DFT results

WSnS2Se2 in #187, indium substituting for tin, on 1 of 4 sublattice sites by BEEF-vdW (remark: doubtful: it relaxed to a cell whose proportions differ from the given one's by over 8%) → density of states within about 0.4 eV of the Fermi energy 0.351 states/eV per atom
ZrPtNi4 in #216 by HSE → compression modulus 216 GPa
Zr2Ta3Ge4 in #14, (010) facet, slab thickness = 3.5 Å by r²SCAN → surface formation energy 2.19 J/m^2
Cs2IrCl4IBr in #107 by r²SCAN → calculated Eg 0.00 eV